InGaAs2 (R3m), on the lattice of InGaP2; HSE06 hybrid DFT; calculated minimum vertical band gap: 0.858 eV [measured: Ga0.5In0.5As (alloy, F-43m): band gap = 0.72 eV (polycrystal, 300 K, direct, n = 5e16 to 2.5e18 cm-3, photoconductivity)]
α-cobalt (P63/mmc), (0001) in-plane biaxial strain of +1.2%; EAM (force field); energy difference ΔE with respect to the unstrained lattice: 3.550 meV/atom; mean in-plane normal stress in the tension-positive convention: 4.112 GPa